| Formula | Symmetry | Method | Result |
|---|---|---|---|
| orthorhombic NaEuAg2In4 | Amm2, orthorhombic | r2SCAN | n(Eu 5d) per atom summed over filled states 1.7; mean energy of the filled europium 5d states measured from the Fermi level -2.89 eV; n(Eu 4f) per atom summed over filled states 6.9; mean energy of the filled europium 4f states measured from the Fermi level -0.36 eV; n(Ag 4d) per atom summed over filled states 9.7; mean energy of the filled silver 4d states measured from the Fermi level -5.29 eV |
| BiSbP | P-1 | r2SCAN+rVV10 | n(Sb 5p) per atom summed over filled states 3.1; mean energy of the filled antimony 5p states measured from the Fermi level -3.51 eV; n(P 3p) per atom summed over filled states 3.4; mean energy of the filled phosphorus 3p states measured from the Fermi level -4.04 eV |
| rhombohedral K6NpO6 | R-3, rhombohedral | r2SCAN+U | n(K 3p) per atom summed over filled states 6.0; mean energy of the filled potassium 3p states measured from the valence band edge -12.76 eV; n(Np 6d) per atom summed over filled states 1.7; mean energy of the filled neptunium 6d states measured from the valence band edge -2.29 eV; n(Np 5f) per atom summed over filled states 3.5; mean energy of the filled neptunium 5f states measured from the valence band edge -0.92 eV |
| VPt9Zn2 | P4/mmm | r2SCAN | n(V 3d) per atom summed over filled states 3.8; mean energy of the filled vanadium 3d states measured from the Fermi level -2.45 eV; n(Pt 5d) per atom summed over filled states 9.0; mean energy of the filled platinum 5d states measured from the Fermi level -3.56 eV; n(Zn 3d) per atom summed over filled states 10; mean energy of the filled zinc 3d states measured from the Fermi level -7.09 eV |